We ran DFT (PBEsol) on AgCu2MnSe4 (space group Aem2) and found that its net spin moment is 0.27 μB/atom.
When C2H4N4 (space group P2_1/c, #14) (at 1.5 gigapascals) is calculated with DFT-LDA, the electron effective mass is 1.75 m_e.
When HfGe7N8O4 (space group Imm2, #44) is calculated with mTASK (remark: doubtful), the direction-averaged hole mass m_h (harmonic mean) is 0.560 m_e.
We ran r2SCAN meta-GGA on Fe3CoN4 (space group P-43m, #215) ((001) in-plane biaxial strain of +0.5%) and found that its average DOS within approximately ±0.2 eV of the Fermi level is 0.434 states/eV per atom, its E_strained − E_unstrained is 0.428 meV/atom and its ⟨σ_∥⟩ (tension positive) is 1.546 GPa.